Task: estimate the PBEsol result for a neutral lanthanum vacancy in AgBaLaS3 (P21/m, monoclinic) (24-atom cell).
Answer: calculated largest energy gap near the Fermi level 1.272 eV and calculated highest occupied to lowest unoccupied eigenvalue gap 0.000 eV

Task: estimate the r2SCAN result for a mercury atom occupying a gallium lattice site (9-fold site) in Ga4LaPt6 (P-6m2, hexagonal) (1 in 12).
Answer: cell parameter a 7.368 Å, c lattice constant 3.996 Å, doped-site bond distance d_avg, averaged over the 9 nearest neighbours 2.757 Å and relative change in volume per atom 1.973 %

Q: What does HSE06@PBE give for the (100) surface of stishovite (SiO2) (P42/mnm) (8.4 Å film)?
A: The VBM depth below vacuum is 10.01 eV.
Measurements on SiO2 (amorphous) find an ionisation energy of 9.4 eV.

Task: estimate the r2SCAN result for Cd2OTe (I-42d, tetragonal).
Answer: mass per unit volume 6.378 g/cm³, ⟨d_NN⟩ 2.382 Å, cell parameter a 5.809 Å, c lattice constant 11.37 Å and avg. distance from Te to its 4 NNs 2.843 Å

Task: estimate the MACE-MPA-0 (machine-learned potential) result for GeMo2SiZr2 (P21/m, monoclinic).
Answer: Voigt–Reuss–Hill shear modulus 99.50 GPa, VRH Young's modulus 252.6 GPa, maximum zone-centre phonon frequency ω_max of the modelled cell 356.6 cm-1, E_mix (ref. ZrMoSi and ZrMoGe, both Pnma) -3.188 meV per atom, Poisson's ratio ν_H in the Hill approximation 0.269 and polycrystalline P-wave velocity 6.439 km s⁻¹

Task: estimate the optB88-vdW result for a neutral carbon vacancy (next to 2 Nb) in C3Nb2Y2 (P-1, triclinic) (35-atom cell, from the pure elements) (remark: doubtful: it includes the strain energy of another functional's geometry).
Answer: defect formation enthalpy ΔH_f 1.90 eV

Q: What does PBEsol give for a neutral fluorine vacancy (site 3 of 3) in AgF5Rh (C2/c, monoclinic) (28-atom cell)?
A: The density of states within about 0.4 eV of the Fermi energy is 0.680 states/eV per atom, the degree of spin polarisation around E_F is -25.26 %, the net spin magnetic moment per cell is 2.648 μ_B and the maximum spin magnetic moment on a single atom is 0.344 μ_B.

Q: What does r2SCAN give for the (10-10) surface plane of Ge2Ir2LaMg (P-3m1, trigonal) (3.7 Å film)?
A: The density of states within about 0.2 eV of the Fermi energy is 0.527 states/eV per atom.

Task: estimate the r2SCAN result for a neutral fluorine vacancy in Ba2BrF2I (P4mm, tetragonal) (24-atom cell, from the pure elements).
Answer: defect formation enthalpy ΔH_f 6.56 eV

Q: What does r2SCAN-L give for the (10-11) surface of Au3Cu (P63/mmc) (10.1 Å film) (remark: doubtful: it includes the strain energy of another functional's geometry)?
A: The γ_surf is 0.92 J m⁻².

Task: estimate the mBEEF result for the (11-20) surface of Ag2Cu4Al (R3m) (6.8 Å film) (remark: doubtful).
Answer: density of states within about 0.2 eV of the Fermi energy 0.182 states/eV per atom

Task: estimate the BEEF-vdW result for the (110) surface of Bi3Te2Se2 (C2/m) (12.5 Å film).
Answer: work function 4.28 eV

Q: What does PBEsol give for Pb substituting for Zr in Zr2GaN (P63/mmc) (1 in 16)?
A: The substitutional energy is 3.82 eV.

Task: estimate the PBEsol result for Co4CuPt2 (R-3m, rhombohedral).
Answer: bulk modulus 233 GPa

Task: estimate the PBEsol result for a scandium atom occupying a barium lattice site (6-fold site) in Ba3O8P2 (R-3m, rhombohedral) (16.7% Sc).
Answer: net spin magnetic moment per cell 1 μ_B

Q: What does optB88-vdW give for BaHg2Ga3 (P6/mmm)?
A: The density of states within about 0.4 eV of the Fermi energy is 0.406 states/eV per atom.